{"formula": "AgSn₂", "sg": "I4/mmm", "case": "neutral Sn antisite on the Ag site, supercell of 27 atoms", "xc": "HSE03", "electronic density of states near the Fermi level (within about 0.4 eV) [states/eV per atom]": 0.371}
{"formula": "FeCo₂Al₃(110) surface", "sg": "P4/mmm", "case": "6.0 Å slab", "xc": "EAM (force field)", "surface energy per unit area [J/m^2]": 1.35}